Computed values

Formula & Space group & Case & Theory & Result & experiment \\
\hline
Al4As3CuSeTe & Imm2 & temperature: 300 & Boltzmann equation in r2SCAN & average lattice thermal conductivity at 300 K (r2SCAN) 11.7 W/mK; r2SCAN BTE phonon thermal conductivity κ_ph in the direction of poorest heat conduction at 300 K 5.93 W/mK; ratio of maximum to minimum directional lattice thermal conductivity at 300 K from the Boltzmann transport equation with the r2SCAN functional 2.49; mean fractional phonon linewidth at T = 300 K from r²SCAN Boltzmann transport calculations 0.75 %; proportion of κ_L due to wave-like phonon tunnelling at 300 K (Boltzmann equation, r2SCAN) 0.74 % & - \\
BeBON & R3m & temperature: 300 & Boltzmann equation in r2SCAN & average lattice thermal conductivity at 300 K (r2SCAN) 398.9 W/mK; r2SCAN BTE phonon thermal conductivity κ_ph in the direction of poorest heat conduction at 300 K 257.63 W/mK; ratio of maximum to minimum directional lattice thermal conductivity at 300 K from the Boltzmann transport equation with the r2SCAN functional 1.82; mean fractional phonon linewidth at T = 300 K from r²SCAN Boltzmann transport calculations 0.11 %; proportion of κ_L due to wave-like phonon tunnelling at 300 K (Boltzmann equation, r2SCAN) 0.10 % & - \\
HfRu2Si & Fm-3m & temperature: 300 & Boltzmann equation in r2SCAN & average lattice thermal conductivity at 300 K (r2SCAN) 16.0 W/mK; r2SCAN BTE phonon thermal conductivity κ_ph in the direction of poorest heat conduction at 300 K 16.04 W/mK; ratio of maximum to minimum directional lattice thermal conductivity at 300 K from the Boltzmann transport equation with the r2SCAN functional 1.00; mean fractional phonon linewidth at T = 300 K from r²SCAN Boltzmann transport calculations 0.57 %; proportion of κ_L due to wave-like phonon tunnelling at 300 K (Boltzmann equation, r2SCAN) 0.83 % & - \\
B2MgO6Zr & R-3 & temperature: 300 & Boltzmann equation in r2SCAN & average lattice thermal conductivity at 300 K (r2SCAN) 9.1 W/mK; r2SCAN BTE phonon thermal conductivity κ_ph in the direction of poorest heat conduction at 300 K 7.76 W/mK; ratio of maximum to minimum directional lattice thermal conductivity at 300 K from the Boltzmann transport equation with the r2SCAN functional 1.26; mean fractional phonon linewidth at T = 300 K from r²SCAN Boltzmann transport calculations 1.26 %; proportion of κ_L due to wave-like phonon tunnelling at 300 K (Boltzmann equation, r2SCAN) 3.19 % & - \\
Mg3N2 & Pbcn & temperature: 300 & Boltzmann equation in r2SCAN & average lattice thermal conductivity at 300 K (r2SCAN) 10.4 W/mK; r2SCAN BTE phonon thermal conductivity κ_ph in the direction of poorest heat conduction at 300 K 9.88 W/mK; ratio of maximum to minimum directional lattice thermal conductivity at 300 K from the Boltzmann transport equation with the r2SCAN functional 1.08; mean fractional phonon linewidth at T = 300 K from r²SCAN Boltzmann transport calculations 1.31 %; proportion of κ_L due to wave-like phonon tunnelling at 300 K (Boltzmann equation, r2SCAN) 6.72 % & - \\
Mg2ZnO3 & Immm & temperature: 300 & Boltzmann equation in r2SCAN & average lattice thermal conductivity at 300 K (r2SCAN) 17.1 W/mK; r2SCAN BTE phonon thermal conductivity κ_ph in the direction of poorest heat conduction at 300 K 15.50 W/mK; mean fractional phonon linewidth at T = 300 K from r²SCAN Boltzmann transport calculations 1.89 %; proportion of κ_L due to wave-like phonon tunnelling at 300 K (Boltzmann equation, r2SCAN) 3.11 % & - \\
ThMo6Se2S6 & P-1 & temperature: 300 & Boltzmann equation in r2SCAN & average lattice thermal conductivity at 300 K (r2SCAN) 3.28 W/mK; r2SCAN BTE phonon thermal conductivity κ_ph in the direction of poorest heat conduction at 300 K 2.76 W/mK; ratio of maximum to minimum directional lattice thermal conductivity at 300 K from the Boltzmann transport equation with the r2SCAN functional 1.44; mean fractional phonon linewidth ⟨Γ/ω⟩ at T = 300 K from r²SCAN 0.9 %; proportion of κ_L due to wave-like phonon tunnelling at 300 K (Boltzmann equation, r2SCAN) 3.34 % & - \\
zinc-blende AlN & - & temperature: 300 & Boltzmann equation in r2SCAN & average lattice thermal conductivity at 300 K (r2SCAN) 312.6 W/mK; r2SCAN BTE phonon thermal conductivity κ_ph in the direction of poorest heat conduction at 300 K 312.63 W/mK; ratio of maximum to minimum directional lattice thermal conductivity at 300 K from the Boltzmann transport equation with the r2SCAN functional 1.00; mean fractional phonon linewidth at T = 300 K from r²SCAN Boltzmann transport calculations 0.18 %; proportion of κ_L due to wave-like phonon tunnelling at 300 K (Boltzmann equation, r2SCAN) 0.56 % & AlN (wurtzite, P63mc): thermal conductivity 2.85 W/(cm K) (300 K, highest measured value) \\